- low-density amorphous InGaZnO₄ (5.53 g/cm³), Ga atom (neighbours O at 1.83, 1.85 and 1.87 Å; H at 1.60 Å; nearest metal Zn at 2.89 Å; 1.6 Å from the defect) at an O vacancy holding one H (charge +1; as H on metal; the missing O was bonded to 1 In and 2 Ga; nearest metals Ga at 1.7 Å, In at 2.2 Å, Ga at 2.5 Å, Zn at 3.0 Å and Ga at 3.5 Å): HSE06 ΔSCF on r2SCAN geometries (remark: not checked against measurements; a learned potential made the glass; without the cell's charged background, about 0.2 eV higher per unit of positive charge) ΔEB(Ga 2p) with respect to the pristine-film Ga average 0.10 eV